Calculated properties

r2SCAN+rVV10 run on a-SiO2 slab with 4.1 surface OH per nm², reaction O-H* + Hf(OiPr)4 → O-Hf(OiPr)3* + iPrOH (Hf(OiPr)4 = tetraisopropoxohafnium) at a full inhibitor layer of (dimethylamino)trimethylsilane (bound by SiMe3(NMe2) + H* → SiC3H9* + C2H7N; 2.8 per nm²), surface cell area 1.45 nm² (remark: one patch of a glass that a learned potential made; the slab has a lower form) finished: partial charge of the reacting H atom at the transition state from Bader analysis = 0.64 e, partial charge of the reacting Hf atom at the transition state from Bader analysis = 2.66 e
r2SCAN+rVV10 run on TiN(111), with a full layer of O in the places of the next N, and H on one O in three, reaction O-H* + MoO2Cl2 → O-MoO2Cl* + HCl, 0.93 nm² cell finished: partial charge of the reacting H atom at the transition state from Bader analysis = 0.43 e, partial charge of the reacting Mo atom at the transition state from Bader analysis = 2.52 e, partial charge of the reacting Cl atom at the transition state from Bader analysis = -0.45 e
r2SCAN+rVV10 run on amorphous TiO2 with 4.1 OH per nm², reaction O-H* + HfCl4 → O-HfCl3* + HCl at a full inhibitor layer of acetylacetone (enol) (bound by Hacac + OH* → C5H7O2* + H2O; 2.0 per nm²), 1.46 nm² cell (remark: one patch of a glass that a learned potential made) finished: partial charge of the reacting H atom at the transition state from Bader analysis = 0.59 e, partial charge of the reacting Hf atom at the transition state from Bader analysis = 2.55 e, partial charge of the reacting Cl atom at the transition state from Bader analysis = -0.71 e
r2SCAN+rVV10 run on bare W(110), reaction [C6H5N]H* + Ta(NtBu)(NMe2)3 → [C6H5N]Ta(NtBu)(NMe2)2* + HNMe2 (Ta(NtBu)(NMe2)3 = (tert-butylimido)tris(dimethylamido)tantalum) at a full inhibitor layer of aniline (bound by aniline → C6H6N* + ½ H2; 2.0 per nm²), 1.48 nm² cell finished: partial charge of the reacting H atom at the transition state from Bader analysis = 0.46 e, partial charge of the reacting Ta atom at the transition state from Bader analysis = 2.54 e
r2SCAN+rVV10 run on Cu2O(100) with bridging OH at an areal density of 5.6/nm², standing in for copper's native oxide, reaction C4H12NOSi* + H* → C4H13NOSi at a full inhibitor layer of bis(dimethylamino)dimethylsilane (bound by SiMe2(NMe2)2 + H* → SiC4H12N* + C2H7N; 1.4 per nm²), surface cell area 1.43 nm² (remark: the saddle may be that of another motion) finished: partial charge of the reacting H atom at the transition state from Bader analysis = 0.62 e
r2SCAN+rVV10 run on AlN(0001), with NH2 on three in four of the top Al atoms and NH3 on the rest, reaction N-H* + Hf(NEtMe)4 → N-Hf(NEtMe)3* + HNEtMe (Hf(NEtMe)4 = tetrakis(ethylmethylamido)hafnium), 1.00 nm² cell (remark: crowded by its periodic images; the polar slab has an unscreened field) finished: partial charge of the reacting H atom at the transition state from Bader analysis = 0.49 e, partial charge of the reacting Hf atom at the transition state from Bader analysis = 2.41 e
r2SCAN+rVV10 run on amorphous HfO2 with 6.7 OH per nm², reaction O-H* + Hf(MeCp)2Me(OMe) → O-Hf(MeCp)2Me* + MeOH (Hf(MeCp)2Me(OMe) = methoxo(methyl)bis(methylcyclopentadienyl)hafnium) at a full inhibitor layer of (dimethylamino)trimethylsilane (bound by SiMe3(NMe2) + H* → SiC3H9* + C2H7N; 2.5 per nm²), 1.19 nm² cell (remark: a surface atom is drawn up, over an unknown barrier; an unconfirmed saddle; one patch of a glass that a learned potential made) finished: partial charge of the reacting H atom at the transition state from Bader analysis = 0.63 e, partial charge of the reacting Hf atom at the transition state from Bader analysis = 2.30 e
r2SCAN+rVV10 run on a-MoO3 with 4.1 OH/nm² (Mo native oxide model), reaction O-H* + HfCpCl3 → O-HfCl3* + CpH (HfCpCl3 = trichloro(cyclopentadienyl)hafnium), surface cell area 1.46 nm² (remark: one patch of a glass that a learned potential made) finished: partial charge of the reacting H atom at the transition state from Bader analysis = 0.38 e, partial charge of the reacting Hf atom at the transition state from Bader analysis = 2.48 e